At the r²SCAN level, Li2(SH)(SeH) [Pmc21] shows a hole eff. mass (a direction) of 0.52 m_e, an effective mass of holes in the b direction of 1.7 m_e and a mh* along c of 2.3 m_e.
According to r²SCAN+rVV10, UCeNa2Se4 [P2/m] has a hole eff. mass (a direction) of 2.8 m_e and an effective mass of holes in the b direction of 5.6 m_e.
According to r²SCAN+rVV10, UBa2KSe5 [Immm] has an effective mass of holes in the b direction of 0.42 m_e, a hole eff. mass (a direction) of 6.6 m_e and a mh* along c of 6.8 m_e.
According to r²SCAN, Nb2Li6O7 [P-1] has a hole eff. mass (34° from bc-plane normal) of 0.41 m_e and a mh* (28° from b) of 7.0 m_e.
At the r²SCAN+U level, PtCoTeO6 [P4_2nm] shows a hole effective mass in the ab plane of 15 m_e and a mh* along c of 6.7 m_e.
At the r²SCAN+rVV10 level, C7H7N3O [P2_1/c] shows a hole eff. mass (23° from bc-plane normal) of 2.8 m_e, a hole effective mass at 14° from [10−1] of 3.5 m_e and an effective mass of holes in the b direction of 15 m_e.
At the r²SCAN level, Na3PSe3S [R3c] shows a hole effective mass in the ab plane of 0.68 m_e and a mh* along c of 2.4 m_e.
At the r²SCAN+rVV10 level, C3H3O3F4 [C2/c] shows a hole effective mass at 29° from the normal to the ab plane of 2.0 m_e, a hole effective mass at 8° from [10−1] of 24 m_e and an effective mass of holes in the b direction of 41 m_e.